First-principles data

formula; system; method; remark; segregation energy from the same defect in bulk Al3Sc (negative if bound) [eV]
diffusion of the interstitial B along the coincidence interface of Al3Sc(111) with O-terminated α-quartz SiO2(0001); lattices matched 3:4 by surface cells, in-plane rotation 30°, SiO₂ lattice strained to fit by 1.7% and 1.7%; GGA-PBEsol; "the same calculation in r2SCAN missed its lab check; an idealized interface; some host atoms leave their sites in the lowest form; depends on the coverage, as the displaced atoms near their own image; a lower structure may exist"; -1.83